First-principles data

[r2SCAN+rVV10 shifted to the HSE06 gap] RbNbBr3Cl3 [R3m, #160]: long-wavelength index of refraction = 2.05, high-frequency dielectric constant = 4.19, n at 589 nm = 2.29, optical birefringence (λ → ∞) = 0.018, birefringence Δn at 589 nm = 0.069, direct-transition absorption onset at α = 1 × 10⁴ cm⁻¹ = 2.45 eV
[DFT-HSE06] Ce2SnS5 [Pbam, #55]: calculated band-gap energy = 0.59 eV
[DFT-r2SCAN] NbPdGa [I4mm, #107]: G-modulus = 74.7 GPa, tensile modulus = 197 GPa, Poisson's ratio = 0.32, crystal density = 9.61 g/cm3, bulk modulus of elasticity = 183 GPa, A^U = 0.49
[DFT-r2SCAN] copper molybdate-III: hole effective mass along a direction 24° from [101] = 2.2 m_e, hole effective mass along a direction 10° from [11−1] = 5.8 m_e, hole effective mass along a direction 25° from [011] = 12 m_e
[DFT-r2SCAN] KTaV2O8 [Pnma, #62]: valence-band separation E_v1 − E_v2 = 0.00 eV
[DFT-r2SCAN] Pd2AsO6 [P42/mnm, #136]: average volume per atom = 10.4 Å^3/atom
[DFT-r2SCAN] Lu6IrO12 [R-3, #148]: elastic tensor component C15 = 7.9 GPa
[r2SCAN+U] Y2FePuO8 [Cmmm, #65]: net magnetic moment μ = 0.00 μ_B/atom
[DFT-r2SCAN] SrScPt2Ga2 [P-3m1, #164]: calculated E_g (with SOC) = 0.00 eV
[DFT-r2SCAN] Ni2Ru2Rh7 [P-1, #2]: first-neighbor distance r(Ru–Rh) = 2.59 Å, first-neighbor distance r(Ni–Ni) = 2.60 Å, first-neighbor distance r(Ni–Rh) = 2.60 Å
[DFT-r2SCAN] Sc4PtSnO [Cmcm, #63]: imaginary part of the interband dielectric function at 0.5 eV = 31, imaginary part of the interband dielectric function at 0.75 eV = 32, imaginary part of the interband dielectric function at 1 eV = 28, imaginary part of the interband dielectric function at 1.25 eV = 22, imaginary part of the interband dielectric function at 1.5 eV = 17, imaginary part of the interband dielectric function at 2 eV = 19
[r2SCAN+rVV10] Y6CuSb2 [P-62m, #189]: total spin magnetic moment with spin-orbit coupling = 5.31 μB per formula unit
[DFT-HSE06] CrUSe3 [Pnma]: calculated band-gap energy = 0.24 eV
[DFT-r2SCAN] La2GaSi [P21/m, #11]: first-neighbor distance r(Ga–Si) = 2.57 Å, first-neighbor distance r(La–Si) = 3.19 Å
[DFT-r2SCAN] PdAu2Sn4 [R-3m, #166]: worst-axis ρ_0λ = 15.3 ×10⁻¹⁶ Ω m²
[DFT-r2SCAN] Y2AuIn [Amm2, #38]: elastic tensor component C44 = 17.7 GPa, elastic tensor component C55 = 50.4 GPa, elastic tensor component C66 = 62.8 GPa